1. 2H delafossite AuAlO<sub>2</sub>, +0.5% (0001) biaxial strain: PBEsol (remark: doubtful) unit cell dimension c 12.25 Å